DFT results

cubic intermetallic RuPtAgAl in F-43m, no. 216 was studied in hybrid DFT (HSE06) (remark: doubtful: the average over energy may be far from the value at the Fermi level itself, and can even change the other way), where its density of states within about 0.2 eV of the Fermi level equals 0.518 states/eV per atom. TiMnO3 in R3c was studied in hybrid DFT (HSE06) (remark: not the ground state), where its magnetic moment equals 1.00 μB/atom. trigonal intermetallic Zr2Au4Mg3 in P-3m1, no. 164 was studied in hybrid DFT (HSE06), where its theoretical band gap equals 0.00 eV. trigonal intermetallic Ti2Au4Cd3 in P-3m1, no. 164 was studied in PET-MAD-S 1.6 (machine-learned potential), where its bulk modulus equals 108 GPa. trigonal MnS2Se4Ta2 in P3m1, no. 156 (moments aligned ferromagnetically) was studied in rev-vdW-DF2, where its formation energy equals -0.68 eV/atom. Within hybrid DFT (HSE06), CeZnCd in P63/mmc is found to have a magnetic moment of 0.46 μB/atom. orthorhombic As3In5S3 in Pmm2, no. 25 was studied in DFT (PBEsol), where its volume equals 28.2 Å³/atom. Y3Ta2N5O2 in I4/mmm (at 5 GPa) was studied in DFT (r2SCAN), where its electron effective mass equals 0.17 m_e. orthorhombic intermetallic Ta3Pt in Cmmm, no. 65 (external pressure of 8 GPa) was studied in DFT (r2SCAN), where its density of states within about 0.2 eV of the Fermi level equals 0.893 states/eV per atom and its mean Fermi velocity equals 4.213 10⁵ m/s. Within DFT (LDA), LiCuN in Pmn21 (remark: doubtful: it includes the strain energy of another functional's geometry) is found to have a formation energy of -0.12 eV/atom. Within DFT (r2SCAN), Au3Cu4Si in P4/mmm (remark: doubtful) is found to have a lattice constant a of 2.797 Å, a lattice constant c of 14.39 Å and a longest distance from Cu to its first shell of neighbours of 3.100 Å. hexagonal CaHMnP in P63mc, no. 186 was studied in DFT (PBEsol) (remark: not the ground state), where its volume equals 15.9 Å³/atom.